{"formula": "Cs₅S₂Cl", "sg": "P2₁/c, monoclinic", "xc": "HSE06, on r2SCAN+rVV10's cells", "slope of the HSE06 band gap with pressure [meV per GPa]": 251, "HSE06 gap's slope with the logarithm of the volume [eV]": -3.71}